rhombohedral HfSTe (space group R-3m) | r2SCAN+rVV10 | lattice constant a 3.795 Å | lattice constant c 38.58 Å | density 7.002 g/cm³ | mean distance to the nearest neighbour 2.654 Å | shortest distance from Hf to its first shell of neighbours 2.539 Å | longest distance from Hf to its first shell of neighbours 2.539 Å